Simulation summary

amorphous Ga-Zn mixed oxide with a molar Ga-to-Zn ratio of 1:5, Zn atom (bonded to 3 O; to 4 O without the defect; 3.70 Å from the defect) at interstitial H (charge -1; as a hydroxyl; nearest metals Zn at 2.5 Å, Zn at 2.5 Å, Zn at 2.8 Å, Zn at 2.9 Å and Ga at 3.0 Å)
functional: r²SCAN
remark: not checked against measurements; a learned potential made the glass; metals trap two of the electrons, and in HSE06 such forms are almost never as stable as charge +1; includes a lasting rearrangement of the glass; without the cell's charged background, about 0.2 eV higher per unit of positive charge; with the core hole its sign may differ
initial-state Zn 1s binding-energy shift (relative to its element's mean in the defect-free film): 0.88 eV
initial-state Zn 1s binding-energy shift (relative to the same atom without the defect): 0.97 eV